Within r2SCAN, the (111) surface plane of Lu5CN4 [P4/nmm, #129] is found to have a work function of 3.40 eV.
Within r2SCAN, the (102) surface of Co3P [P4/nmm] is found to have a work function of 4.26 eV.
The (10-17) surface of PtP2 [R-3m] was studied in r²SCAN+D4, where its work function equals 5.44 eV.
The (001) surface plane of PtPaSe [P4/nmm, #129] was studied in LDA, where its work function equals 4.52 eV.